## B2 Ir3 Nd1 (P6/mmm, no. 191), +1.2% uniaxial strain along [11-20]
PBEsol results
volume: 13 A^3/atom